Calculated properties

CsInCdBr6 (P312) by MACE-MPA-0 (machine-learned potential) → formation energy from the elements -1.3 eV/atom
Ag2GaBO4 (I-4, No. 82) by PBEsol → formation energy from the elements -1.3 eV/atom
Ag3O (P-31m, No. 162) by MACE-MPA-0 (machine-learned potential) → formation energy from the elements -0.1 eV/atom
ZnCdAt4 (I-4, No. 82), SL with (m, n) = (1, 1) by LAK (remark: doubtful: it includes the strain energy of another functional's geometry) → formation energy from the elements -0.9 eV/atom
TiVAl2 (P4/mmm, No. 123) by MACE-MPA-0 (machine-learned potential) → formation energy from the elements -0.3 eV/atom
Hf4InC2Se (P-6m2, No. 187) by r²SCAN+rVV10 → formation energy from the elements -1.1 eV/atom
Mg2SnGeO6 (R3, No. 146) by r2SCAN → formation energy from the elements -2.3 eV/atom
BaCaZnAg (Amm2, No. 38) by WC (remark: doubtful: it includes the strain energy of another functional's geometry) → formation energy from the elements -0.2 eV/atom
Ag2LiRhH6 (Fm-3m, No. 225) by PET-OMAD-S (machine-learned potential) → formation energy from the elements 0.0 eV/atom
Ba2HfS2Te2 (I4/mmm, No. 139) by r2SCAN → formation energy from the elements -2.0 eV/atom
InGa3As2Sb2 (Amm2) by SCAN (remark: doubtful: it includes the strain energy of another functional's geometry) → formation energy from the elements -0.2 eV/atom
SrMg2TeO6 (R-3, No. 148) by MACE-MPA-0+D3(BJ) (machine-learned potential) → formation energy from the elements -2.4 eV/atom
MgCdZn4Te6 (P3m1, No. 156) by PBEsol → formation energy from the elements -0.5 eV/atom
Sn7S3Se4 (R3m, No. 160) by PET-OMAD-S (machine-learned potential) → formation energy from the elements -0.4 eV/atom
Zr3Te3SSe2 (Cm, No. 8) by r2SCAN (remark: doubtful: it includes the strain energy of another functional's geometry) → formation energy from the elements -1.4 eV/atom
VIn2F4 (I4/mmm) by LDA (remark: doubtful: it includes the strain energy of another functional's geometry) → formation energy from the elements -2.1 eV/atom
La2NiAg (P4/mmm, No. 123) by rSCAN → formation energy from the elements -0.2 eV/atom
FePdP (P4/nmm, No. 129) by LAK (remark: doubtful: it includes the strain energy of another functional's geometry) → formation energy from the elements -0.2 eV/atom
W2Mo3 (R-3m, No. 166) by HSE06 → formation energy from the elements 0.0 eV/atom
InGa2AlSb4 (I-4) by PET-MAD-S 1.6 (machine-learned potential) → formation energy from the elements -0.2 eV/atom
BaInAu2Zn (I-4m2, No. 119) by r²SCAN+SOC → formation energy from the elements -0.6 eV/atom
Al4P3As (R3m, No. 160) by PBEsol → formation energy from the elements -0.5 eV/atom
Ga2In2AlN5 (R-3m, No. 166) by MACE-MPA-0 (machine-learned potential) → formation energy from the elements -0.1 eV/atom
TaNb2 (Fd-3m) by TPSS (remark: doubtful: it includes the strain energy of another functional's geometry) → formation energy from the elements 0.2 eV/atom
MgHfPd2 (Fm-3m) by BEEF-vdW → formation energy from the elements -0.7 eV/atom
LaMoN3 (Pmc21) by PBEsol (remark: doubtful: it relaxed to a cell whose proportions differ from the given one's by over 8%) → formation energy from the elements -1.0 eV/atom
Ta5TiCN5 (P3m1) by r2SCAN → formation energy from the elements -1.2 eV/atom
Sc2InYN4 (P2/m, No. 10) by N12 → formation energy from the elements -1.1 eV/atom
HfZrW2Ge2 (I4mm) by optB88-vdW (remark: doubtful: it includes the strain energy of another functional's geometry) → formation energy from the elements -0.4 eV/atom
InAl5P3Bi3 (P3m1, No. 156) by optB88-vdW (remark: doubtful: it includes the strain energy of another functional's geometry) → formation energy from the elements -0.2 eV/atom
Mg2AuIn (Fm-3m) by r²SCAN+SOC → formation energy from the elements -0.3 eV/atom
ScY2AlN4 (I-4) by MACE-MPA-0 (machine-learned potential) → formation energy from the elements -1.4 eV/atom